Computed values

PdAu5Zn8 (I-4, no. 82) was studied in r²SCAN, where its permittivity at 633 nm (ε1) equals -27 and its permittivity at 633 nm (ε2) equals 14.
Within r²SCAN, VRh4Pt (Cmmm, no. 65) is found to have a permittivity at 633 nm (ε1) of -27 and a permittivity at 633 nm (ε2) of 46.
Ta2NbW (P4/mmm) was studied in r²SCAN, where its permittivity at 633 nm (ε1) equals -2.5 and its permittivity at 633 nm (ε2) equals 16.
Within r²SCAN, Ta2Fe3Si (P6_3/mmc, no. 194) is found to have a permittivity at 633 nm (ε1) of 0.36 and a permittivity at 633 nm (ε2) of 25.
SrNi4Ge2 (I4/mcm, no. 140) was studied in r²SCAN, where its permittivity at 633 nm (ε1) equals -3.7 and its permittivity at 633 nm (ε2) equals 9.1.
Within r²SCAN, Mg3Ag4Ga (I4/mmm, no. 139) is found to have a permittivity at 633 nm (ε1) of -9.0 and a permittivity at 633 nm (ε2) of 24.
ScCo2RhC (P4/mmm) was studied in r²SCAN, where its permittivity at 633 nm (ε1) equals 7.7 and its permittivity at 633 nm (ε2) equals 21.
Within r²SCAN, PtSe2 (Cmcm, no. 63) is found to have a permittivity at 633 nm (ε1) of 1.5 and a permittivity at 633 nm (ε2) of 19.
Within r²SCAN, CaLa2Au (Cmcm) is found to have a permittivity at 633 nm (ε1) of -10 and a permittivity at 633 nm (ε2) of 18.
Within r²SCAN, SrLaSn6 (P4/mmm, no. 123) is found to have a permittivity at 633 nm (ε1) of -25 and a permittivity at 633 nm (ε2) of 20.
Within r²SCAN, Cu5Zn7Ga (Imm2, no. 44) is found to have a permittivity at 633 nm (ε1) of -31 and a permittivity at 633 nm (ε2) of 27.
CaAgAu3 (Cmcm) was studied in r²SCAN, where its permittivity at 633 nm (ε1) equals -10 and its permittivity at 633 nm (ε2) equals 12.
Within r²SCAN, NbCo2Cu (P4/mmm, no. 123) is found to have a permittivity at 633 nm (ε1) of 5.9 and a permittivity at 633 nm (ε2) of 51.
Sr2MgPtO6 (Fm-3m, no. 225) was studied in r²SCAN, where its permittivity at 633 nm (ε1) equals 1.2 and its permittivity at 633 nm (ε2) equals 2.4.
Within r²SCAN, Ba2PdAg (P4/mmm, no. 123) is found to have a permittivity at 633 nm (ε1) of 5.2 and a permittivity at 633 nm (ε2) of 17.
Within r²SCAN, Y2Ru3Al (R-3m, no. 166) is found to have a permittivity at 633 nm (ε1) of -5.3 and a permittivity at 633 nm (ε2) of 22.
Ba2Pd4ZnSb3 (P-4m2, no. 115) was studied in r²SCAN, where its permittivity at 633 nm (ε1) equals -6.3 and its permittivity at 633 nm (ε2) equals 11.
Ni6Ga2B (Fm-3m, no. 225) was studied in r²SCAN, where its permittivity at 633 nm (ε1) equals -9.4 and its permittivity at 633 nm (ε2) equals 16.
Within r²SCAN, W4Al11 (P-1, no. 2) is found to have a permittivity at 633 nm (ε1) of 13 and a permittivity at 633 nm (ε2) of 19.
Within r²SCAN, Hf3PdAl3 (Cmcm) is found to have a permittivity at 633 nm (ε1) of -0.79 and a permittivity at 633 nm (ε2) of 16.
Within r²SCAN, Ca8RhAu2 (C2/m) is found to have a permittivity at 633 nm (ε1) of -5.6 and a permittivity at 633 nm (ε2) of 10.
Within r²SCAN, Ta2NbAl (P4/mmm, no. 123) is found to have a permittivity at 633 nm (ε1) of 6.5 and a permittivity at 633 nm (ε2) of 28.
Within r2SCAN+rVV10, NiAuBi3 (P2_1/m, no. 11) is found to have a permittivity at 633 nm (ε1) of -5.6 and a permittivity at 633 nm (ε2) of 28.
Within r²SCAN, Ca2PtAu3Sn4 (P-4m2, no. 115) is found to have a permittivity at 633 nm (ε1) of -4.5 and a permittivity at 633 nm (ε2) of 12.